{"compound": "HfTi3C2N2", "space_group": "P4mm", "system": "(110) surface, 4.4 Å film", "method": "HISS", "theoretical energy band gap [eV]": 0.00}
{"compound": "Ge2Ir3Mn3SiZr3", "space_group": "No. 44", "method": "HSE", "theoretical energy band gap [eV]": 1.57}
{"compound": "Rh2ZnIn2", "space_group": "P4/mbm", "system": "(100) surface, 9.8 Å film", "method": "vdW-DF2", "theoretical energy band gap [eV]": 0.00}
{"compound": "Nb2O3S5TiV", "space_group": "No. 8", "method": "AM05", "theoretical energy band gap [eV]": 0.00}
{"compound": "Ba5Mg", "space_group": "C2/m", "system": "(100) surface, 6.8 Å film", "method": "GGA-PBEsol", "theoretical energy band gap [eV]": 0.00}
{"compound": "Cu5NiPt4", "space_group": "No. 12", "method": "HSE", "theoretical energy band gap [eV]": 0.00}
{"compound": "Ag2AsS3(010) slab", "space_group": "No. 44", "system": "17.1 Å film", "method": "r²SCAN", "theoretical energy band gap [eV]": 0.00}
{"compound": "Ti3Ga", "space_group": "Pmmn", "system": "(001) surface, 10.2 Å film", "method": "HISS", "theoretical energy band gap [eV]": 0.00}
{"compound": "AlNiP(110) slab", "space_group": "No. 216", "system": "15.4 Å film", "method": "HSE", "theoretical energy band gap [eV]": 0.00}
{"compound": "CaIr2In7", "space_group": "I4/mmm", "method": "MS0", "theoretical energy band gap [eV]": 0.00}
{"compound": "SrSiBi2O8", "space_group": "P-3", "method": "GGA-PBEsol", "remark": "doubtful: the gap is so narrow that the bands may be crossed or inverted", "theoretical energy band gap [eV]": 0.06}
{"compound": "InRh3", "space_group": "No. 139", "method": "HSE", "theoretical energy band gap [eV]": 0.00}
{"compound": "In6Mn3Zr", "space_group": "No. 6", "method": "HSE", "theoretical energy band gap [eV]": 0.00}
{"compound": "BaSrSbI", "space_group": "R3m", "method": "MS1", "theoretical energy band gap [eV]": 1.48}
{"compound": "Ca2MgSe3(100) slab", "space_group": "No. 71", "system": "4.0 Å film", "method": "DFT-LDA", "theoretical energy band gap [eV]": 2.19}
{"compound": "GeNi3Ta2(10-10) slab", "space_group": "No. 194", "system": "12.6 Å film", "method": "HSE12", "theoretical energy band gap [eV]": 0.00}
{"compound": "Ca5Pb3", "space_group": "No. 193", "method": "vdW-DF3-opt2", "theoretical energy band gap [eV]": 0.00}
{"compound": "MoSi2-type AlAu2(100) slab", "space_group": "No. 139", "system": "8.3 Å film", "method": "HSE", "theoretical energy band gap [eV]": 0.00, "experiment": "bulk AlAu2 (phase not stated): band gap = 0 eV (metallic, no gap)"}
{"compound": "GeLi8O8Sn", "space_group": "No. 38", "method": "evGW0@r2SCAN", "theoretical energy band gap [eV]": 6.24}
{"compound": "TaRh", "space_group": "Pmma", "system": "(100) surface, 20.4 Å film", "method": "HSE", "theoretical energy band gap [eV]": 0.00, "experiment": "bulk TaRh (phase not stated): band gap = 0 eV (a metal, no gap)"}
{"compound": "SrNi2F6", "space_group": "P-31m", "system": "(11-20) surface, 10.4 Å film", "method": "PBEsol+DMFT", "theoretical energy band gap [eV]": 6.95}
{"compound": "Cs2SnCl2At2", "space_group": "I4/mmm", "system": "(100) surface, 5.6 Å film", "method": "r²SCAN", "theoretical energy band gap [eV]": 2.88}
{"compound": "Sc6N5", "space_group": "C2/m", "system": "(110) surface, 13.6 Å film", "method": "HSE", "theoretical energy band gap [eV]": 0.00}
{"compound": "GaIn3SSe3", "space_group": "No. 26", "system": "2D slab, 2 layers", "method": "r2SCAN-L", "theoretical energy band gap [eV]": 1.46}